Simulation summary

Ca3 Sn1 Zn2 (#65); r2SCAN; CIELAB lightness L* 81; CIELAB a* 0.00; b* coordinate in CIELAB colour space 8; chroma in the CIE L*a*b* colour space 8
Ba2 In1 Lu1 Se5 (#36); r2SCAN+rVV10; Ba 5p electron count per atom (filled states) 6.0; DOS-weighted average of E − E_VBM over occupied Ba 5p states -12.19 eV; Lu 5d electron count per atom (filled states) 1.9; Lu 4f electron count per atom (filled states) 14; DOS-weighted average of E − E_VBM over occupied Lu 4f states -4.22 eV; In 5s electron count per atom (filled states) 1.0
Pd1 Y1 (#63); r2SCAN; density of states at the Fermi level 0.65 per eV per atom
Ag1 Ba2 Zn1 (#38); r2SCAN; electric field gradient V_zz at Ag -8.56 ×10²¹ V/m²; silver electric field gradient (EFG) asymmetry parameter 0.62; electric field gradient V_zz at Zn -3.49 ×10²¹ V/m²; zinc electric field gradient (EFG) asymmetry parameter 0.70; magnitude of C_Q(Zn) 10.3 MHz; Zn NQR frequency ν_NQR (highest line) 2.86 MHz
Al3 Fe1 Si2 (#60); r2SCAN; Fe 3d partial density of states at the Fermi level per eV per Fe atom 0.53; Al 3p partial density of states at the Fermi level per eV per Al atom 0.12; Si 3p partial density of states at the Fermi level per eV per Si atom 0.20
Cs2 O2 Sn1 (#19); r2SCAN+rVV10; V/N 26.8 Å³ per atom
Au1 Ca1 F6 (#2); HSE06; maximum absolute local magnetic moment on Au (atomic-sphere integration) 0.40 μB; maximum absolute local magnetic moment on F (atomic-sphere integration) 0.21 μB
F6 Ho1 Tl1 (#148); r2SCAN; electron eff. mass (ab plane) 0.85 m0; electron m* (∥ c) 0.81 m0
Ag2 Fe1 O6 Te1 (#14); r2SCAN+U; Te 5p electron count per atom (filled states) 1.2; centroid of the occupied Te 5p PDOS (E_F = 0) -6.60 eV; O 2p electron count per atom (filled states) 5.1; centroid of the occupied O 2p PDOS (E_F = 0) -3.60 eV
Cd1 Cs2 Np2 S6 (#12); r2SCAN+rVV10; V/N 30.7 Å³ per atom
Cd1 Co4 O8 (#12); r2SCAN+U; splitting between the top valence band and the next same-spin band 0.13 eV
NaSrNb2O6F (I-4m2); r2SCAN; hole effective mass in the ab plane 0.99 m0
Ba3 Ir2 O9 Sc1 (#164); r2SCAN; compression modulus 172 GPa
strontium tellurite (SrTeO₃) (#62); r2SCAN; ⟨q_Bader⟩(Sr) 1.66 e; ⟨q_Bader⟩(Te) 2.26 e; ⟨q_Bader⟩(O) -1.31 e
Sc6Co2Rh (Immm); r2SCAN; V/N 18.8 Å³ per atom
Ir1 Li1 O6 Pb2 (#146); HSE06; maximum absolute local magnetic moment on Ir (atomic-sphere integration) 0.50 μB